Calculated properties

α-cristobalite SiO2(101) with 4.9 single silanols per nm², band of the Si-O stretch of OH bonded to Si (mixed with the bend of OH bonded to Si; motion of the slab's own bonds; the lower in wavenumber of 2 such; one mode per cell) at the reacting site before the step O-MoCl4* + N2H4 → O-MoCl3(NHNH2)* + HCl (earlier: MoCl5 binds at O-H and loses Cl as HCl), 1.6 nm² cell by r2SCAN+rVV10 (remark: not checked against measurements) => integrated IR absorption intensity per cell, polarised along the surface normal 18 km/mol
amorphous InGaZnO4 with 6.9 OH per nm², band of the bend of OH bonded to Ga (mixed with the bend of OH bonded to two Zn; one mode per cell) at the reacting site before the step O-SiH2(NEt2)* + H2O → O-SiH2(OH)* + HNEt2 (earlier: SiH2(NEt2)2 binds at O-H and loses NEt2 as HNEt2), 1.2 nm² cell by rev-vdW-DF2 (remark: not checked against measurements; one small patch, and a learned potential made the glass) => integrated IR absorption intensity per cell, polarised along the surface normal 4.5 km/mol
Ir(111), with a quarter layer of O in fcc hollows (2×2), band of the bend of CH bonded to two C and Ir (mixed with the C-C stretch of CH bonded to two C and Ir; the 3rd highest in wavenumber of 6 such; 2 modes per cell) at the reacting site after the step RuCp2 → Ru(C5H5)* + C5H5*, 1.0 nm² cell by rev-vdW-DF2 (remark: not checked against measurements; the product may have lower forms) => integrated IR absorption intensity per cell, polarised along the surface normal 0.0 km/mol
Si(100)-(2×1), with one H on each dimer atom, band of the Si-H stretch of SiH bonded to three Si (4 modes per cell) at the reacting site before the step Si-H* + Mo(NtBu)2(NMe2)2 → Si-Mo(NtBu)2(NMe2)* + HNMe2, 1.2 nm² cell by rev-vdW-DF2 (remark: not checked against measurements) => integrated IR absorption intensity per cell, polarised along the surface normal 69 km/mol
β-Si3N4(0001) functionalized with NH2 at 6.0/nm² and NH at 6.0/nm², band of the Mo-N stretch of N bonded to Mo and Si (mixed with the Si-N stretch of N bonded to Mo and Si; twist of NH2 bonded to two Si; one mode per cell) at the reacting site after the step N-MoF5* + NH3 → N-MoF4(NH2)* + HF (earlier: MoF6 binds at N-H and loses F as HF; one surface proton had also moved), 1.5 nm² cell by DFT-PBEsol (remark: not checked against measurements; the product may have lower forms; rough, from few k-points) => IR intensity per cell summed over both in-plane directions 130 km/mol
pristine Mo(110), band of the skeletal bend at O bonded to C and two Mo (mixed with the Mo-O stretch of O bonded to C and two Mo; one mode per cell) at the reacting site after the step OMe* → H2C=O* + H* (earlier: OMe is adsorbed alone), 1.1 nm² cell by rev-vdW-DF2 (remark: not checked against measurements; the product may have lower forms) => integrated IR absorption intensity per cell, polarised along the surface normal 0.8 km/mol
Ru(0001), with a quarter layer of O in hcp hollows (2×2), band of the Ru-C stretch of CH bonded to two C and Ru (mixed with the antisymmetric Ru-C stretch of C bonded to two C and three Ru; one mode per cell) at the reacting site after the step RuCp2 → C10H9Ru* + H* (RuCp2 dissociates at a C-H bond of a ring), 1.0 nm² cell by rev-vdW-DF2 (remark: not checked against measurements; the product may have lower forms) => integrated IR absorption intensity per cell, polarised along the surface normal 7.2 km/mol
Si0.25Ge0.75(001)-2×1 (clean), band of the Si-H stretch of SiH3 bonded to Si (the lower in wavenumber of 2 such; one mode per cell) at the reacting site after the step Si2H6(g) → Si2H5* + H* (at the two atoms of one dimer (bare Si and bare Si)), 2.5 nm² cell by r2SCAN+rVV10 (remark: not checked against measurements; the product may have lower forms) => integrated IR absorption intensity per cell, polarised along the surface normal 48 km/mol